Computed values

AlSb [F-43m], recoiling Al atom, bonded to 4 Sb, 144-atom cell at 0 K, kicked along [0.34 0.92 -1], 49° from pointing at a bonded neighbour, on a line that passes 1.1 Å from the Al atom 4.2 Å ahead, one trajectory after a recoil of 7.57 eV by r²SCAN molecular dynamics -> PE at 4.38 fs, referenced to the perfect lattice 0.36 eV, PE at 5.94 fs, referenced to the perfect lattice 0.61 eV, PE at 7.54 fs, referenced to the perfect lattice 0.92 eV, PE at 10.84 fs, referenced to the perfect lattice 1.61 eV, PE at 16.18 fs, referenced to the perfect lattice 2.45 eV, PE at 23.86 fs, referenced to the perfect lattice 2.62 eV
GaSb [F-43m, No. 216], PKA on the Ga sublattice, one simulation of a primary knock-on atom with 4 bonds to antimony, 0 K cell of 144 atoms, launched with 13.1 eV roughly 3° off [100] and 53° from head-on toward a bonded neighbor, launch line passing 2.0 Å from the antimony atom 4.7 Å ahead by HSE06 on r²SCAN geometries (remark: not checked against measurements) -> maximum potential energy along the trajectory relative to the perfect crystal 11.84 eV